Computed values

4H-SiC [No. 186], O substituting for C complexed with As substituting for Si, 4H polytype, charge +2, spin 1/2, on the hexagonal site of C and the quasi-cubic site of Si, about Cs symmetry, nucleus: C with 3 Si at 1.89 to 1.90 Å and 1 As at 1.90 Å, 1.9 Å from the atom with the most spin
functional: HSE06 hybrid DFT
carbon-13 contact hyperfine coupling: 9.47 MHz
b(¹³C) (where A∥ = a + 2b): 8.67 MHz
spin-up minus spin-down electron count in the atom's Voronoi cell: 0.077 electrons
l = 0 projected spin population in the atom's PAW sphere: 0.003 electrons
p-projected spin magnetization within the atom's PAW sphere: 0.039 electrons